DFT results

SnGeSi10 in Cm
functional: DFT-PBE
theoretical band gap: 0.48 eV

Al9CuAgIr in No. 99, neutral aluminum vacancy (next to 8 Al and 4 Ir), cell size N_atoms = 24
functional: DFT-PBEsol
density of states within about 0.4 eV of the Fermi level: 0.321 states/eV per atom

ordered Sn0.5Ge0.5O2 in No. 113, (100) slab, t_film = 4.6 Å
functional: DFT-PBEsol
electron affinity: 5.93 eV

GeSe2, zirconium dopant on a germanium site in a sheet, 1/12 substitution
functional: DFT (LDA)
theoretical gap between filled and empty levels: 0.000 eV

CdCaS2O8 in No. 38
functional: DFT-PBEsol
theoretical band gap: 3.49 eV

orthorhombic NiTiSi, (001) slab, t_film = 7.0 Å
functional: DFT-PBEsol
surface energy: 2.89 J/m2

Ag2NaSbS4 in No. 121
functional: DFT (LDA)
mean electron mass: 0.13 m_e

CuPt-ordered Ga0.5Al0.5As
functional: HSEsol
theoretical band gap: 1.40 eV

β-FeB in No. 62, (010) slab, t_film = 8.8 Å
functional: DFT-PBEsol
work function: 4.95 eV
measured: FeB (Pnma): work function = 3.6 eV

ZrSiC2 in No. 186, (10-10) slab, t_film = 8.5 Å
functional: DFT-r2SCAN
mean distance to the nearest neighbour: 1.921 Å
distance between the film's outermost nuclei: 8.297 Å
shortest distance between two atoms: 1.800 Å

B2 TiRu, (110) slab, t_film = 8.7 Å
functional: DFT-PBEsol
theoretical band gap: 0.00 eV
measured: bulk TiRu (B2, Pm-3m): band gap = 0 eV (a metal, no gap)

Al4CuRu in No. 97
functional: DFT-PBEsol
energy of formation: -0.32 eV/atom

MoRb4Se3S in No. 160
functional: HSE06@PBE
largest spin moment on one atom: 1.389 μB

Al2Ti, (010)-oriented film, thickness ≈ 12 Å, Ir substituted for the outermost Al
functional: r2SCAN+rVV10
density of states within about 0.2 eV of the Fermi level: 0.697 states/eV per atom

ordered Na1.5Li1.5Sb in No. 156, (11-20) slab, t_film = 12.7 Å
functional: PBE+D3
electron affinity: 2.80 eV

Ti2HfN3 in No. 164, (10-10) slab, t_film = 8.0 Å
functional: PET-MAD-S 1.6 (machine-learned potential)
surface energy: 2.84 J/m2